Formula	Symmetry	Method	Reflectivity for light of wavelength 450 nm [%]	Reflectivity for light of wavelength 550 nm [%]	Reflectivity for light of wavelength 633 nm [%]	Reflectivity for light of wavelength 650 nm [%]
HfRh4Ga3	P4/mmm, no. 123	r2SCAN	51	47	45	46
La2MgRh4Ga3	P-4m2, no. 115	r2SCAN	57	55	53	53
Ba4Mg3In	P4/mmm, no. 123	r2SCAN	54	57	52	51
FeCo6	R-3m	r2SCAN	54	49	48	50
ZrNiRhIr	Pmmm, no. 47	r2SCAN	62	56	51	49
La2Au3Al4Si2	Cmmm	r2SCAN	43	46	48	49
Mg2VNi9	P4/mmm	r2SCAN	67	69	70	71
Sr3PtIn	C2/m, no. 12	r2SCAN	49	53	55	55
CuAu7	Fm-3m, no. 225	r2SCAN	45	53	82	86
Nb2C	Pnnm	r2SCAN	48	51	51	52
Sc3Hf5N8	R-3m, no. 166	r2SCAN	32	90	94	94
Cd2OS	P3m1	r2SCAN	17	17	17	17
Ba2Au2Al	C2/m	r2SCAN	47	56	56	57
RbAu4Ga4	I4/m	r2SCAN	63	65	59	59
Cu2PdSi	I-4m2, no. 119	r2SCAN	46	51	55	57
Mg8ZnGa2	Immm, no. 71	r2SCAN	81	78	76	76
LaNi3Sn2	P-62m, no. 189	r2SCAN	43	48	52	53
Mg2Rh2Zn3	C2/m, no. 12	r2SCAN	41	56	58	58
Hf2Au	I4/mmm	r2SCAN	48	51	53	53
Sr2Pt8Ge	Amm2, no. 38	r2SCAN	56	60	62	62
HfRhSi2	Pnma, no. 62	r2SCAN	53	52	48	48
Y2PtAl8	P4/mmm, no. 123	r2SCAN	58	55	54	54
Pt5AgSi	P4/mmm, no. 123	r2SCAN	59	64	64	64
Mn (manganese)	P4_132, no. 213	r2SCAN	49	52	54	54
CoPt3	R-3m, no. 166	r2SCAN	65	69	73	74
MnPt2Cu	I4/mmm, no. 139	r2SCAN	56	55	56	56
LaMg3Pd2	P6/mmm, no. 191	r2SCAN	52	62	67	69
Ca4Mg3Cu	P4/mmm, no. 123	r2SCAN	57	55	62	63
1T-molybdenum disulfide	-	r²SCAN+rVV10	27	35	42	43
YZn6Ga2	P4/mmm	r2SCAN	62	63	69	69
Y2ZrNiCu2Al3	Amm2, no. 38	r2SCAN	51	52	53	53
Na2Sc2Sb2O	I4/mmm, no. 139	r2SCAN	34	26	32	32